{"formula": "CuAu-ordered copper indium sulfide", "xc": "SOGGA", "elastic tensor component C44 [GPa]": 34.43, "Poisson's ratio (Voigt–Reuss–Hill average)": 0.354, "polycrystalline P-wave velocity [km s⁻¹]": 4.812, "transverse sound velocity vt of the polycrystalline aggregate [km s⁻¹]": 2.286, "Debye temperature from elastic constants [K]": 279.6, "lab value": "CuInS2 (chalcopyrite, I-42d): Debye temperature 264 K"}
{"formula": "ZrSeTe", "sg": "No. 12", "case": "[100] axis strained by +1.6%, remaining dimensions unchanged", "xc": "r²SCAN+rVV10", "minimum optical phonon frequency ω_min at the Γ point (imaginary modes negative) [cm⁻¹]": 64.00}
{"formula": "CuAu-ordered Ga2AsP", "sg": "P-4m2", "xc": "DFT-r2SCAN", "Tr(κL)/3 at 300 K [W/m·K]": 44.33, "300 K lattice thermal conductivity (LTC) transverse to the c axis [W/m·K]": 46.71, "lattice contribution to the c-axis thermal conductivity at 300 K [W/m·K]": 39.57, "κl,avg (300 K, no isotope scattering) [W/m·K]": 45.58, "lab value": "GaP0.5As0.5 (alloy, F-43m): thermal conductivity 0.14 W/(cm K) (polycrystal, 273 K, Te-, Se- or Si-doped, n = 2-4e18 cm-3)"}
{"formula": "InSc₃O", "sg": "No. 221", "xc": "DFT-r2SCAN", "volume per atom [Å3/atom]": 18}